First-principles data

HSE06@PBE predicts that a (100)-oriented film of MgF2 (about 9 Å thick) has an EA of 2.8 eV.

r²SCAN predicts that the (110) surface of CaMgGe (F-43m) (14.4 Å film) has an EA of 2.8 eV.

optB86b-vdW predicts that the (11-20) facet of InBP2 (R3m, No. 160) (7.3 Å film) has an EA of 4.5 eV.

LDA gives a free-standing 2D crystal of Sb2Te3 (R-3m, No. 166) (2 layers) an EA of 4.6 eV.